Simulation summary

compound; space group; system; method; remark; result
Ag(H2O)5+ + C2H4NO2- = Ag(C2H4NO2)(H2O)3 + 2 H2O (in aqueous solution); -; ligand, in any protonation state: glycinate; PBE0-D3(BJ)/SMD//B3LYP-D4 with no outer waters; "the same calculation in ωB97M-V/SMD missed its lab check; the method's mean absolute error on like measurements is 8.8 log units; a structure keeps a stray imaginary mode"; log stability constant (log₁₀ K) at 25 °C 8.7
rutile TiO2 with 1 Hf for Ti in 8 formula units; -; (110) film clamped to the lattice of SnO2, space group Cm, the ideal rutile cell's axes a ≤ b; DFT-LDA; "not checked against measurements; functionals give different space groups; for one orientation of the dopants"; "lattice constant a 4.572 angstrom; unit cell parameter b 4.572 angstrom; c 3.192 angstrom; unit-cell volume per formula unit (V/Z) 33.27 Å³; maximum deviation from 90° of the angles between lattice vectors 4.3 °"
Al on Zn's site with added H near the interface of amorphous Al2O3 on amorphous InGaZn4O7; -; 6.7 Å into the amorphous InGaZn4O7 from interface 1; HSE; "one site in one model; not checked against measurements"; "binding energy (positive if bound) relative to interstitial H 6.9 Å into the amorphous InGaZn4O7, Fermi level at the VBM of amorphous InGaZn4O7 -0.29 eV; H binding energy relative to interstitial H 6.9 Å into a-InGaZn4O7, positive if bound, EF at midgap of a-InGaZn4O7 -0.29 eV; EB, positive when bound, relative to interstitial H 6.9 Å deep in amorphous InGaZn4O7, EF = E_CBM of amorphous InGaZn4O7 -0.29 eV"
pristine (111) facet of Cu; -; ordered monolayer of the amine C8H19N (R-NH2 → RNH2*, R = octyl); BEEF-vdW on rev-vdW-DF2 geometries; "not checked against measurements; a small difference, which magnifies errors"; differential reaction energy per molecule from 3.64 to 4.55 molecules/nm² (negative = favorable) -1.3 eV
A15 V3Ir; Pm-3n; r2SCAN structure; GGA-PBEsol; -; ρ₀λ product (constant mean free path approximation) 12.5 ×10⁻¹⁶ Ω m²
clean (110) surface of tungsten; -; "Mo(CO)6 adsorbed on a full inhibitor layer of bis(dimethylamino)dimethylsilane (bound by SiMe2(NMe2)2 → SiC4H12N* + C2H6N*; 1.3 per nm²), 1.48 nm² cell"; r²SCAN+rVV10; "not checked against measurements; it binds more strongly between the inhibitors"; molecular adsorption energy (negative if bound) -0.46 eV
a-InGaZnO (In:Ga:Zn = 4:2:3); -; "In atom (with a share of the trapped electrons; neighbours O at 2.13, 2.23, 2.25 and 2.27 Å; nearest metal Zn at 2.78 Å; 1.54 Å from the defect) at an O vacancy holding one H (charge -1; as H on metal; the missing O was bonded to 2 In and 2 Ga; nearest metals In at 1.5 Å, Zn at 1.7 Å, In at 2.3 Å, Ga at 2.8 Å and Ga at 3.7 Å)"; r²SCAN; "a learned potential made the glass; metals trap two of the electrons, and in HSE06 such forms are almost never as stable as charge +1"; ns(defect) − ns(no defect) within the same atom's sphere 0.10
zinc-blende AlAs; -; Li_{Al}; HSE; -; emission bandwidth at room temperature for electron capture by a center of charge -1 0.32 eV